crystal & symmetry & system & method & remark & result \\
\hline
dried a-SiO$_2$ substrate with strained Si exposed at the surface and free OH at 1.4 groups/nm² & - & (dimethylamino)trimethylsilane adsorbed, lateral cell area 1.45 nm², under 10 Pa of gas & transition-state theory on ωB97M-V//r²SCAN+rVV10 & not checked against measurements; one patch of a glass that a learned potential made; the slab has a lower form & log10 θ$_{eq}$ of the intact molecule at 250 °C, neglecting reactions 0.0 \\
cubic Cu & Fm$\bar{3}$m, no. 225 & freestanding 4.95-nm-thick (111)-oriented thin film, d = 24 ML, current parallel to [1$\bar{2}$1], T = 300 K & RPBE on rescaled r²SCAN geometries & not checked against measurements & width-normalised Sharvin conductance G$_{Sh}$/W 67.2 G₀/nm; ballistic conductance per unit cross-sectional area 1.02 ×10¹⁵ S/m²; (G$_{bal}$/A)/(G$_{bal}$/A)_bulk 0.954; fraction of bulk conductivity at the same constant scattering time 0.933 \\
reaction Ni(CH2CCH2)* → Ni* + CH2CCH2* on Ni-terminated δ-Ni2Si(100) (axes b < a < c) & - & - & RPBE//rev-vdW-DF2 & this method puts whole depositions too far uphill & reaction energy with each species adsorbed separately 0.02 eV \\
amorphous InGaZnO$_4$ & - & O atom (bonded to 2 In, 1 Ga and 1 Zn at 1.84 to 2.41 Å), no defects, quench #3 & LAK on r²SCAN geometries & such values missed their lab check; a learned potential made the glass & ¹⁷O C_Q -3.21 MHz \\